Simulation summary

monolayer HfS2 supported by a polar CuGaP2Se6 monolayer, √3×√3 on 1×1 cells, rotated by 30°, the polar layer strained to fit, the polar layer's dipole towards HfS2, which lies on its side with the Cu
functional: HSE06 on r2SCAN+rVV10 geometries
remark: not checked against measurements
valence band offset (HfS2's edge minus the polar layer's): -1.000 eV
valence band edge of HfS2 relative to the vacuum below the polar layer: -7.326 eV
conduction band offset (HfS2's edge minus the polar layer's): -0.859 eV
conduction band edge of HfS2 relative to the vacuum below the polar layer: -5.230 eV

monolayer SnS2 supported by a polar CuBiP2S6 monolayer, √3×√3 on 1×1 cells, rotated by 30°, the polar layer strained to fit, the polar layer's dipole towards SnS2, which lies on its side with the Cu
functional: r2SCAN+rVV10
remark: not checked against measurements
valence band offset (SnS2's edge minus the polar layer's): -1.026 eV
valence band edge of SnS2 relative to the vacuum below the polar layer: -7.431 eV
conduction band offset (SnS2's edge minus the polar layer's): -1.392 eV
conduction band edge of SnS2 relative to the vacuum below the polar layer: -5.446 eV